| Crystal | Method | Oxygen coverage [ML] |
|---|---|---|
| chemisorbed O on 1 ML Ru/Pt(111) after dosing 1 L of O$_{2}$ at 600 K | kinetic Monte Carlo on PET-MAD (a learned potential) | 0.25 |
| O/Ru(0001) system after a total O$_{2}$ exposure of 4 L at T = 400 K | kinetic Monte Carlo on PET-MAD (a learned potential) | 0.56 |
| oxygen on W(110), after 1000 L of O2 at 250 K | kinetic Monte Carlo on r2SCAN (our DFT code) | 1 |
| chemisorbed O on 1 ML Pt/Ir(111) after dosing 1000 L of O$_{2}$ at 450 K | kinetic Monte Carlo on r2SCAN (our DFT code) | 0.00 |
| O/Pt(111) system after a total O$_{2}$ exposure of 30 L at T = 400 K | kinetic Monte Carlo on PET-MAD (a learned potential) | 0.60 |
| O/Co(0001) system after a total O$_{2}$ exposure of 10 L at T = 300 K | kinetic Monte Carlo on r2SCAN (VASP) | 0.24 |
| oxygen on Rh(111), after 10 L of O2 at 450 K | kinetic Monte Carlo on BEEF-vdW (Quantum ESPRESSO) | 0.40 |
| O/Re(0001) system after a total O$_{2}$ exposure of 4 L at T = 400 K | kinetic Monte Carlo on r2SCAN (our DFT code) | 0.10 |